Compound  Space group  Theory  Result
BaNiZrS3  Cmcm  r2SCAN  absorptive part of the interband relative permittivity at 0.5 eV 4.3; absorptive part of the interband relative permittivity at 0.75 eV 5.2; absorptive part of the interband relative permittivity at 1 eV 5.0; absorptive part of the interband relative permittivity at 1.25 eV 5.0; absorptive part of the interband relative permittivity at 1.5 eV 7.5; absorptive part of the interband relative permittivity at 2 eV 11
Zr₈Sn₂C₃N₃  P3̄m1, trigonal  r2SCAN  ΔEf -1.27 eV per atom
V₆Mo₅Pd  Immm, orthorhombic  r2SCAN  resistivity × MFP, worst axis 13.8 ×10⁻¹⁶ Ω m²
Ba₂CaIn₂Bi₄  C2/m, monoclinic  r2SCAN+rVV10  ΔEf -0.79 eV per atom
Y3PdAl3Ge2  P-62m  r2SCAN  N(EF) 0.37 per eV per atom
MgAg₂In  Fm3̄m, cubic  r2SCAN  ε′(633 nm) -3.6; imaginary permittivity ε″ at 633 nm 32
SrPmAl₃O₇  Cmm2, orthorhombic  r2SCAN shifted to the HSE06 gap  na(589 nm) 1.76; index of refraction for b-polarized light (589 nm) 1.72; nc(589 nm) 1.73
LaYSc₂  Fm3̄m, cubic  r2SCAN  La–Sc nearest-neighbor distance 3.39 Å; Y–Sc nearest-neighbor distance 3.39 Å
Pd₅InP  P4/mmm, tetragonal  r2SCAN  computed bandgap energy 0.00 eV
GdSeF  P4/nmm, tetragonal  r2SCAN  principal EFG component Vzz at the F site 0.74 ×10²¹ V/m²; F-site field-gradient asymmetry parameter 0.00
Cs₂MnBr₄ (cesium tetrabromomanganate(II))  Pnma, orthorhombic  r2SCAN+U+rVV10 shifted to the HSE06 gap  na(589 nm) 1.77; index of refraction for b-polarized light (589 nm) 1.75; nc(589 nm) 1.75
Rb₄Pu₃HfS₈  R3̄m, rhombohedral  r2SCAN+rVV10  occupation n_4p per Rb atom 6.0; centre of gravity of the occupied Rb 4p states with respect to the Fermi energy -12.65 eV; occupation n_6d per Pu atom 1.9; occupation n_5f per Pu atom 5.4; centre of gravity of the occupied Pu 5f states with respect to the Fermi energy -0.99 eV; occupation n_5d per Hf atom 2.5
Cs₂KGa₉  I4̄m2, tetragonal  r2SCAN  CBM effective mass 0.19 m_e
LaCo2Al9  I41/amd  r2SCAN  width of the energy range where the principal components of Re ε differ in sign 0.00 eV; average interband dielectric loss factor ε″ over the 800–2500 nm band 49
Ba₂PdHfO₆  Fm3̄m, cubic  r2SCAN  cell volume per atom 13.6 Å3/atom
CaZrRh  P4/nmm, tetragonal  r2SCAN  average Ca Bader charge 1.30 e; average Zr Bader charge 1.23 e; average Rh Bader charge -2.53 e
La3Ni2Zn2  C2/m  r2SCAN  La 5d partial density of states at the Fermi level per eV per La atom 1.26; La 4f partial density of states at the Fermi level per eV per La atom 0.12; Ni 3d partial density of states at the Fermi level per eV per Ni atom 0.47; Zn 3d partial density of states at the Fermi level per eV per Zn atom 0.012
C₂₂H₃₄MnN₆O₁₂  P1̄, triclinic  r2SCAN+rVV10  occupation n_2p per N atom 3.4; DOS-weighted average of E − E_VBM over occupied N 2p states -6.45 eV; occupation n_1s per H atom 0.5; DOS-weighted average of E − E_VBM over occupied H 1s states -7.81 eV; occupation n_3d per Mn atom 5.2; DOS-weighted average of E − E_VBM over occupied Mn 3d states -1.92 eV
TaNb₂Pd₈  C2/m, monoclinic  r2SCAN  cell volume per atom 15.5 Å3/atom
RhBi₄  P4/nbm, tetragonal  r2SCAN+rVV10  lightness (L*) 81; a* 1; color parameter b* -1; CIE 1976 a,b chroma 2
K₄Ni(N₃)₆·2H₂O  P1̄, triclinic  r2SCAN  elastic constant C24 -8.7 GPa; elastic constant C25 2.0 GPa; elastic constant C26 -1.0 GPa; elastic constant C34 2.0 GPa; elastic constant C35 -0.3 GPa; elastic constant C36 0.3 GPa
AgCoF4  Cmmm  r2SCAN+U  electron effective mass along the b axis 2.1 m_e; electron effective mass along [001] 16 m_e
Np₂SnCl₈  C2/m, monoclinic  r2SCAN+rVV10  CBM effective mass 7.90 m_e
W5Mo6Al  Immm  r2SCAN  volume-normalised absorption cross-section of a small spherical particle in water over 400–700 nm 9.8 μm²/μm³; volume-normalised absorption cross-section of a small spherical particle in water over 700–1350 nm 3.8 μm²/μm³
Y4Ti2Nb2O15  Imm2  r2SCAN  unsigned quadrupole coupling constant (QCC) of Nb 37.0 MHz; highest NQR transition frequency for Nb 5.74 MHz
Bi3O4F  P2/c  r2SCAN  average Bi Bader charge 1.93 e; average O Bader charge -1.24 e; average F Bader charge -0.84 e
Cs₃OsO₅  Cmcm, orthorhombic  r2SCAN  computed minimum direct band gap 0.26 eV; computed band gap with SOC 0.30 eV
Fe₂B₃  P6₃/mmc, hexagonal  r2SCAN  net magnetic moment μ 0.00 μB per atom
Zr₆NbPd₅  Immm, orthorhombic  r2SCAN  N(EF) 0.96 per eV per atom
Mg₃Pd₂Al  Fd3̄m, cubic  r2SCAN  cell volume per atom 17.3 Å3/atom
K₂GeS₆O₂₁  P3̄, trigonal  r2SCAN shifted to the HSE06 gap  photon energy at which the direct absorption coefficient reaches 1 μm⁻¹ 6.35 eV; computed onset energy in excess of the band gap Eg 0.12 eV; photon energy at which the direct absorption coefficient reaches 10 μm⁻¹ 7.05 eV; absorption coefficient at 589 nm from direct transitions 0.00 per μm; theoretical maximum power conversion efficiency of a 0.5 μm thick solar cell from direct absorption 0.0 %
K₂HgSe  Fm3̄m, cubic  r2SCAN+rVV10  cell volume per atom 30.3 Å3/atom